1. KTaAs₂O₈ (C2/m): HSE06 hybrid DFT calculated energy gap 4.6 eV
2. ZrHSeI (R3m): HSE06 hybrid DFT calculated energy gap 2.2 eV
3. Pu₂Cs₃Br₇ (Cmmm): HSE06 hybrid DFT calculated energy gap 0.9 eV
4. ordered TiGe₀.₇₅Si₀.₂₅ (P2₁/m): HSE06 hybrid DFT calculated energy gap 0.0 eV
5. Ba2RhSn2 (C2/m): r2SCAN meta-GGA calculated energy gap 0.0 eV
6. Ca₃LiSi₂N₅ (C2/c): HSE06 hybrid DFT calculated energy gap 3.7 eV
7. TmNa₂SbTe₄ (P2/m): r²SCAN+rVV10 (remark: 4f levels left out) calculated energy gap 1.2 eV
8. W₃Zr₂Si₄ (Pnma): r2SCAN meta-GGA calculated energy gap 0.0 eV
9. RhLaBN (P4/nmm): r2SCAN meta-GGA calculated energy gap 0.0 eV
10. NiLa₆Ge₂S₁₄ (P3): HSE06 hybrid DFT calculated energy gap 2.8 eV
11. NpY₅N₆ (C2/m): HSE06 hybrid DFT calculated energy gap 0.0 eV
12. Am₃YN₄ (Cmmm): HSE06 hybrid DFT calculated energy gap 0.0 eV
13. Pu₂URb₂S₆ (C2/m): HSE06 hybrid DFT calculated energy gap 2.3 eV
14. In₃BiSr₂O₈ (R3m): r2SCAN meta-GGA calculated energy gap 2.8 eV
15. SrCaAg2As2 (P-3m1): HSE06 hybrid DFT calculated energy gap 0.3 eV
16. Zr₂La₂O₅Se₂ (I4/mmm): HSE06 hybrid DFT calculated energy gap 2.8 eV
17. NbAc₂LiO₆ (P2₁/c): r2SCAN meta-GGA calculated energy gap 4.0 eV
18. double perovskite strontium zinc tungstate (P2₁/c): HSE06 hybrid DFT calculated energy gap 4.6 eV
19. UHg₃Ag₂S₆ (C2/m): HSE06 hybrid DFT calculated energy gap 1.2 eV
20. KNb₃O₁₂Se₂ (Pbcm): HSE06 hybrid DFT calculated energy gap 3.8 eV
21. NaInGeSe4 (I-4): HSE06 hybrid DFT calculated energy gap 2.7 eV
22. Au₄SrSi (Cmcm): HSE06 hybrid DFT calculated energy gap 0.0 eV
23. Cs2TlCuF6 (Fm-3m): HSE06 hybrid DFT calculated energy gap 1.7 eV
24. BaHfP2 (R-3m): HSE06 hybrid DFT calculated energy gap 0.0 eV